Calculated properties

[r2SCAN] Ba2Sb2O5 in P21/c: hole eff. mass (c direction) = 1.3 m0, b-axis hole mass mh,b = 1.3 m0, mh* (⊥ bc plane) = 19 m0
[r2SCAN] monoclinic Li2Ag3PuO6 in C2/m, no. 12: electron effective mass along a direction 8° from the reciprocal axis c* = 1.3 m0, effective electron mass in the b direction = 1.6 m0, effective mass of electrons at an angle of 8° to the crystallographic a axis = 6.6 m0
[r2SCAN] NiCu in P63/mmc: average Ni Bader charge = -0.05 e, average Cu Bader charge = 0.05 e
[r2SCAN] trigonal Zr10AuBi6 in P-31m, no. 162: zz component of the Bi electric-field-gradient tensor in its principal axis system = 14.1 ×10²¹ V/m², ηQ(Bi) = 0.51, magnitude of e²qQ/h at the Bi site = 144 MHz, highest ν_NQR(Bi) = 23.5 MHz
[r2SCAN+rVV10] C9H6O7Sr in P-1: distance to the convex hull = 132 meV atom⁻¹, E_coh = 5.50 eV per atom, D_calc = 2.23 g/cm^3
[r2SCAN] monoclinic LaMg3Ni2 in C2/m, no. 12: theoretical band gap = 0.00 eV
[HSE06] monoclinic C12H11IN2S in Cc, no. 9: theoretical direct band gap = 3.88 eV, theoretical energy gap including spin-orbit interaction = 3.67 eV, theoretical smallest same-k valence-to-conduction gap with SOC = 3.67 eV
[r2SCAN] MnP-type palladium monogermanide in Pnma, no. 62: zz component of the Ge electric-field-gradient tensor in its principal axis system = -6.62 ×10²¹ V/m², ηQ(Ge) = 0.33, magnitude of e²qQ/h at the Ge site = 31.4 MHz, highest ν_NQR(Ge) = 5.18 MHz
[HSE06] triclinic Na2Cd3(P2O7)2 in P-1, no. 2: theoretical band gap = 5.13 eV
[r2SCAN] tetragonal Mg2Ga5 in I4/mmm, no. 139: average Mg Bader charge = 1.58 e, average Ga Bader charge = -0.63 e
[r2SCAN] orthorhombic CaYCu10 in Pmmm, no. 47: colour parameter L* = 83, color coordinate a* = 2, b* coordinate in CIELAB colour space = 7, C*ab = 8
[r2SCAN] orthorhombic La2Rh4Zn3 in Cmce, no. 64: 400–700 nm absorption cross section per volume of a sphere in water in the small-particle limit = 13 μm²/μm³, 700–1350 nm absorption cross section per volume of a sphere in water in the small-particle limit = 4.2 μm²/μm³
[r2SCAN+rVV10] triclinic C26H18N8O6 in P-1, no. 2: electron occupation of the 2p subshell per nitrogen atom = 3.6, occupied N 2p band centre relative to the VBM = -4.57 eV
[HSE06] monoclinic FeNiPt in Cm, no. 8: theoretical band gap = 0.00 eV
[r2SCAN] monoclinic GdYRu2Si4 in Pm, no. 6: electron occupation of the 5d subshell per gadolinium atom = 2.3, EF-referenced center of mass of the occupied Gd 5d partial DOS = -2.68 eV, electron occupation of the 4f subshell per gadolinium atom = 7.0, EF-referenced center of mass of the occupied Gd 4f partial DOS = -5.27 eV, electron occupation of the 4d subshell per yttrium atom = 2.1, EF-referenced center of mass of the occupied Y 4d partial DOS = -2.60 eV
[r2SCAN] cubic MnCoNiZn in F-43m, no. 216: colour parameter L* = 80, color coordinate a* = -4, b* coordinate in CIELAB colour space = 12, C*ab = 13
[r2SCAN] K3Ac(PO4)2 in P21/m: cell volume per atom = 15.1 Å^3/atom
[r2SCAN+rVV10] C18H18O6Zn in C2: theoretical direct band gap = 3.15 eV
[r2SCAN] tetragonal YGa2Al2 in I4/mmm, no. 139: electron occupation of the 3p subshell per aluminum atom = 2.0, EF-referenced center of mass of the occupied Al 3p partial DOS = -4.55 eV
[r2SCAN] Sr2MnIr4Ge3 in P-4m2: magnitude of e²qQ/h at the Mn site = 11.1 MHz, highest ν_NQR(Mn) = 3.32 MHz
[r2SCAN] orthorhombic Ta5Cu in Cmmm, no. 65: shortest Ta–Cu bond length = 2.76 angstrom, Ta–Ta nearest-neighbor distance = 2.76 angstrom
[r2SCAN] orthorhombic Ra2Ge in Pnma, no. 62: absorptive part of the interband relative permittivity at 0.5 eV = 2.2, absorptive part of the interband relative permittivity at 0.75 eV = 3.9, absorptive part of the interband relative permittivity at 1 eV = 7.3, absorptive part of the interband relative permittivity at 1.25 eV = 15, absorptive part of the interband relative permittivity at 1.5 eV = 22, absorptive part of the interband relative permittivity at 2 eV = 21
[r2SCAN] hexagonal Mg15In in P-6m2, no. 187: plasma frequency = 5.90 eV, rms Fermi velocity ⟨v_F²⟩^(1/2) = 9.04 ×10⁵ m/s, ρ0λ product = 13.6 ×10⁻¹⁶ Ω m², minimum plasma frequency = 5.86 eV, max. plasma freq. = 5.92 eV, electrical resistivity times electron mean free path (ρ·λ) for transport along the best axis = 13.4 ×10⁻¹⁶ Ω m²
[r2SCAN] Mo4Ru in C2/m: elastic constant C44 = 118 GPa, elastic constant C55 = 111 GPa, elastic constant C66 = 130 GPa, elastic constant C15 = -40.0 GPa, elastic constant C25 = 37.7 GPa, elastic constant C35 = -9.6 GPa
[r2SCAN] orthorhombic Ti2RuPt in Cmcm, no. 63: Ti 3d partial density of states at the Fermi level per eV per Ti atom = 0.88, Ru 4d partial density of states at the Fermi level per eV per Ru atom = 0.32, Pt 5d partial density of states at the Fermi level per eV per Pt atom = 0.24
[r2SCAN] hexagonal Sc4AuSnN2 in P-6m2, no. 187: cell volume per atom = 16.4 Å^3/atom
[r2SCAN] monoclinic BaAu4Sn in C2/m, no. 12: enthalpy of formation = -0.46 eV per atom
[r2SCAN] rhombohedral Y2Fe3Al in R-3m, no. 166: shear modulus of elasticity = 55.9 GPa, elastic modulus = 137 GPa, Poisson's ratio (μ) = 0.23, D_calc = 5.89 g/cm^3, bulk modulus = 84.2 GPa, universal anisotropy index A^U = 0.10
[r2SCAN] Ti3Cu2Zn3 in Immm: largest local spin moment inside an integration sphere = 0.85 Bohr magnetons
[r2SCAN+rVV10] orthorhombic Ba2ZnS3 in Pnma, no. 62: conduction-band density-of-states effective mass = 0.52 m0, effective density of states in the conduction band at room temperature = 9.4e+18 cm^-3, energy of the next conduction band above the lowest one = 0.10 eV, mh = 1.3 m0, hole density-of-states effective mass = 1.7 m0, effective density of states in the valence band at room temperature = 5.4e+19 cm^-3
[r2SCAN] MgAl2S4 in Pnma: average volume of magnesium atoms by Bader partitioning = 5.8 Å^3, average volume of aluminum atoms by Bader partitioning = 4.9 Å^3, average volume of sulfur atoms by Bader partitioning = 29.7 Å^3
[r2SCAN] tetragonal MgPd2Sn in P4/mmm, no. 123: bulk modulus B0 = 124 GPa